The (001) facet of ordered Hf0.5Zr1.5Se3 (C2/m) was studied in r2SCAN, where its work function equals 3.27 eV.

Within r2SCAN, the (001) surface of LaCuNb2O7 (I-4m2) is found to have a work function of 5.36 eV.

Within r2SCAN, the (11-20) facet of FeGa (R-3m) is found to have a work function of 4.61 eV.

The (10-13) facet of Cr5Ga (P-3m1) was studied in r2SCAN, where its work function equals 3.95 eV.